Computed values

At the r²SCAN + T-matrix and Boltzmann transport level, a magnesium interstitial defect (Mg_i) in cassiterite (O2Sn) (charge state +2, free-carrier scattering neglected, defect concentration 1 × 10²⁰ cm⁻³, directionally averaged) (remark: this method missed its lab check on dopants that give free carriers; the defect's scattering is probably a little low) shows a reduction of the lattice thermal conductivity at 300 K of 32 % and an added thermal resistivity at 300 K of 9.8 m K/kW.